First-principles data

BaMg2Bi2 (space group P-3m1) | DFT-r2SCAN | net magnetic moment μ: 0.00 Bohr magnetons per atom
KBe(CO3)F (space group P3) | DFT-r2SCAN | calculated density: 2.46 g/cc | energy above the lowest-energy combination of other phases: -5 meV per atom | energy of cohesion: 5.46 eV atom⁻¹
K2InBr3 (space group Cmcm) | vdW-DF-cx | calculated density: 3.50 g/cc | energy above the lowest-energy combination of other phases: 15 meV per atom
LiCrSe2 (space group Pnnm) | DFT-r2SCAN | calculated density: 5.10 g/cc | energy of cohesion: 3.54 eV atom⁻¹ | N(EF): 0.021 per eV per atom
CeYbN2 (space group R-3m) | DFT-r2SCAN | calculated density: 9.36 g/cc | energy above the lowest-energy combination of other phases: 7 meV per atom | energy of cohesion: 5.57 eV atom⁻¹ | N(EF): 0.97 per eV per atom
cadmium thiocyanate (space group C2/m) | DFT-r2SCAN | net magnetic moment μ: 0.00 Bohr magnetons per atom
AgNbMoO6 (space group Cm) | DFT-r2SCAN | E_f: -2.07 eV atom⁻¹
rock-salt quicklime (space group Fm-3m), temperature: 300, bands: hse06, carriers: holes, doping: 19 | phonons at Γ and the response to a field (r2SCAN) | static relative permittivity supplied to AMSET: 14.0 | polar phonon effective energy ħω_eff: 70 meV
CaBrO2(ClO2) (space group C2) | HSE06, on the structure from r2SCAN | ε∞ (HSE06): 2.80
Zn2SnO4 (space group Pbam) | DFT-r2SCAN | electron density-of-states effective mass: 0.216 m0 | electron effective mass in the lightest direction: 0.212 m0 | effective electron mass mn* in the direction of largest mass: 0.232 m0 | energy separation to the next conduction band at the CBM: 2.65 eV | hole density-of-states effective mass: 9.411 m0 | hole effective mass in the lightest direction: 3.96 m0 [expt.: Zn2SnO4 (Fd-3m): electron mass = 0.23 m_e]
aluminum tribromide (space group P2_1/c) | r2SCAN+rVV10 | calculated density: 3.45 g/cc | energy above the lowest-energy combination of other phases: 23 meV per atom | energy of cohesion: 3.26 eV atom⁻¹ [expt.: density = 3.29 g/cm³ (single crystal), cohesive energy = 2.95 eV per atom (heats of formation)]
Y2RuH6 (space group Fm-3m) | anisotropic Eliashberg theory in r2SCAN | Tc (anisotropic Eliashberg, r2SCAN): 1.8 K